RPA@r2SCAN gives hexagonal Ni$_{2}$Ge in P6$_{3}$/mmc a formation energy from the elements of -0.23 eV per atom. In experiments on Ni2Ge (Pnma), the formation enthalpy is -110.1 kJ/mol.

r²SCAN predicts that zinc blende TiC has a formation energy from the elements of -0.37 eV per atom. Experimentally, TiC (NaCl type, Fm-3m) has a formation enthalpy of -184.1 kJ/mol (298 K).

r²SCAN predicts that orthorhombic FeVO$_{4}$ in Cmmm (remark: doubtful: the cell may not be fully relaxed) has a formation energy from the elements of -2.04 eV per atom. When FeVO4 (P-1) is measured, the formation enthalpy is -277.72 kcal/mol (298 K).

r²SCAN predicts that tetragonal Ir$_{2}$PbB$_{2}$ in I4/mmm has a formation energy from the elements of 0.02 eV per atom.